Simulation summary

Within LDA, LiGeP (P3m1, No. 156) is found to have an electron effective mass of 0.41 electron masses.